Calculated properties

4H-SiC, substitutional Au on the Si site (AuSi), 4H polytype, hexagonal (h) Si site, charge -1, 2 unpaired electrons, no free-carrier scattering, 1e20 defects/cm³, averaged over directions / PBEsol (partly with r2SCAN force constants) + T-matrix and Boltzmann transport (remark: the same calculation in r2SCAN missed its lab check on dopants that give free carriers; the defect's scattering is probably a little low; leaves out scattering by the defect's spin or reorientation; from a small supercell, whose images affect the defect strongly; rough, as its distortion may be an artifact of one k-point; the force constants are rough; sensitive to a small gap between the defect's levels) / reduction of the lattice thermal conductivity at 300 K 78 % / added thermal resistivity at 300 K 8.1 m K/kW
InGaZnO₄ (amorphous, quench rate = 3 K/ps), Ga atom (bonded to 4 O at 1.82 to 1.85 Å), defect-free, quenched sample 3 / HSE06 on r2SCAN geometries (remark: such values missed their lab check; a learned potential made the glass; the sign means little, as η is near 1) / quadrupole coupling C_Q of ⁷¹Ga -9.5 MHz